Crystal; Space group; System; Functional; Remark; Result
In5AgS8; F-43m, No. 216; n-type carriers; HSE06 with spin–orbit coupling; -; "absolute Seebeck coefficient S(T = 900 K) at doping level N = 1e+18 cm⁻³ -370 μV/K; absolute Seebeck coefficient S(T = 900 K) at doping level N = 1e+19 cm⁻³ -197 μV/K; absolute Seebeck coefficient S(T = 900 K) at doping level N = 1e+20 cm⁻³ -67 μV/K"
Nb3S5; P1, No. 1; hole transport; HSE06 with spin–orbit coupling; -; "absolute Seebeck coefficient S(T = 900 K) at doping level N = 1e+18 cm⁻³ 32 μV/K; absolute Seebeck coefficient S(T = 900 K) at doping level N = 1e+19 cm⁻³ 35 μV/K; absolute Seebeck coefficient S(T = 900 K) at doping level N = 1e+20 cm⁻³ 62 μV/K; absolute Seebeck coefficient S(T = 900 K) at doping level N = 1e+21 cm⁻³ 72 μV/K"
ZnNa2Ge2S6; Cc, No. 9; n-type carriers; HSE06 with spin–orbit coupling; -; "absolute Seebeck coefficient S(T = 900 K) at doping level N = 1e+18 cm⁻³ -644 μV/K; absolute Seebeck coefficient S(T = 900 K) at doping level N = 1e+19 cm⁻³ -446 μV/K; absolute Seebeck coefficient S(T = 900 K) at doping level N = 1e+20 cm⁻³ -250 μV/K; absolute Seebeck coefficient S(T = 900 K) at doping level N = 1e+21 cm⁻³ -68 μV/K"
TlInS2 (thallium indium disulfide); R-3m, No. 166; n-type carriers; HSE06 with spin–orbit coupling; -; "absolute Seebeck coefficient S(T = 900 K) at doping level N = 1e+18 cm⁻³ -640 μV/K; absolute Seebeck coefficient S(T = 900 K) at doping level N = 1e+19 cm⁻³ -446 μV/K; absolute Seebeck coefficient S(T = 900 K) at doping level N = 1e+20 cm⁻³ -253 μV/K; absolute Seebeck coefficient S(T = 900 K) at doping level N = 1e+21 cm⁻³ -90 μV/K"
InS (indium monosulfide); R-3m, No. 166; n-type carriers; r2SCAN with spin–orbit coupling; -; "absolute Seebeck coefficient S(T = 900 K) at doping level N = 1e+18 cm⁻³ -427 μV/K; absolute Seebeck coefficient S(T = 900 K) at doping level N = 1e+19 cm⁻³ -237 μV/K; absolute Seebeck coefficient S(T = 900 K) at doping level N = 1e+20 cm⁻³ -99 μV/K"
V3ScO9; C2/c, No. 15; n-type carriers; HSE06 with spin–orbit coupling; -; "absolute Seebeck coefficient S(T = 900 K) at doping level N = 1e+18 cm⁻³ -730 μV/K; absolute Seebeck coefficient S(T = 900 K) at doping level N = 1e+19 cm⁻³ -532 μV/K; absolute Seebeck coefficient S(T = 900 K) at doping level N = 1e+20 cm⁻³ -335 μV/K; absolute Seebeck coefficient S(T = 900 K) at doping level N = 1e+21 cm⁻³ -153 μV/K"
SnZrBa2O6; Fm-3m, No. 225; hole transport; HSE06 with spin–orbit coupling; -; "absolute Seebeck coefficient S(T = 900 K) at doping level N = 1e+18 cm⁻³ 842 μV/K; absolute Seebeck coefficient S(T = 900 K) at doping level N = 1e+19 cm⁻³ 643 μV/K; absolute Seebeck coefficient S(T = 900 K) at doping level N = 1e+20 cm⁻³ 445 μV/K; absolute Seebeck coefficient S(T = 900 K) at doping level N = 1e+21 cm⁻³ 247 μV/K"
hexagonal thulium trihydride; P-3c1, No. 165; hole transport; r2SCAN with spin–orbit coupling; The undoped crystal's own electrons and holes change the coefficient by 10 μV/K or more up to 10¹⁹ per cm³ at 300 K, up to 10²⁰ at 600 K and up to 10²⁰ at 900 K, and the second set's often at heavier doping and lower temperature too. Those values hang on the gap, and on giving electrons and holes the same relaxation time. r2SCAN can close a real gap. In the DFT code and without spin-orbit coupling, HSE06 gives these bands a gap of 0.12 eV; "absolute Seebeck coefficient S(T = 900 K) at doping level N = 1e+18 cm⁻³ 10 μV/K; absolute Seebeck coefficient S(T = 900 K) at doping level N = 1e+19 cm⁻³ 19 μV/K; absolute Seebeck coefficient S(T = 900 K) at doping level N = 1e+20 cm⁻³ 79 μV/K"
AgC5O3NH4S; C2, No. 5; hole transport; HSE06 with spin–orbit coupling; The holes are so heavy that they may hop rather than move in bands, which the calculation assumes; "absolute Seebeck coefficient S(T = 900 K) at doping level N = 1e+18 cm⁻³ 806 μV/K; absolute Seebeck coefficient S(T = 900 K) at doping level N = 1e+19 cm⁻³ 607 μV/K; absolute Seebeck coefficient S(T = 900 K) at doping level N = 1e+20 cm⁻³ 409 μV/K; absolute Seebeck coefficient S(T = 900 K) at doping level N = 1e+21 cm⁻³ 210 μV/K"
GaBaH5; P2_1, No. 4; hole transport; HSE06 with spin–orbit coupling; -; "absolute Seebeck coefficient S(T = 900 K) at doping level N = 1e+18 cm⁻³ 648 μV/K; absolute Seebeck coefficient S(T = 900 K) at doping level N = 1e+19 cm⁻³ 451 μV/K; absolute Seebeck coefficient S(T = 900 K) at doping level N = 1e+20 cm⁻³ 259 μV/K; absolute Seebeck coefficient S(T = 900 K) at doping level N = 1e+21 cm⁻³ 107 μV/K"
ZnCdO2; Pna2_1, No. 33; hole transport; HSE06 with spin–orbit coupling; -; "absolute Seebeck coefficient S(T = 900 K) at doping level N = 1e+18 cm⁻³ 787 μV/K; absolute Seebeck coefficient S(T = 900 K) at doping level N = 1e+19 cm⁻³ 589 μV/K; absolute Seebeck coefficient S(T = 900 K) at doping level N = 1e+20 cm⁻³ 392 μV/K; absolute Seebeck coefficient S(T = 900 K) at doping level N = 1e+21 cm⁻³ 204 μV/K"
Mo2SeS3; P-6m2, No. 187; n-type carriers; r2SCAN with spin–orbit coupling; The undoped crystal's own electrons and holes change the coefficient by 10 μV/K or more up to 10¹⁹ per cm³ at 900 K, and the second set's often at heavier doping and lower temperature too. Those values hang on the gap, and on giving electrons and holes the same relaxation time. r2SCAN usually makes a gap too narrow; "absolute Seebeck coefficient S(T = 900 K) at doping level N = 1e+18 cm⁻³ -332 μV/K; absolute Seebeck coefficient S(T = 900 K) at doping level N = 1e+19 cm⁻³ -500 μV/K; absolute Seebeck coefficient S(T = 900 K) at doping level N = 1e+20 cm⁻³ -318 μV/K; absolute Seebeck coefficient S(T = 900 K) at doping level N = 1e+21 cm⁻³ -143 μV/K"